Simulation summary

zircon-type lutetium orthovanadate, ε = +1% along [110], all other strain components zero
functional: r2SCAN
strain-induced change in total energy: 0.396 meV per atom
uniaxial stress σ (positive in tension): 1.803 GPa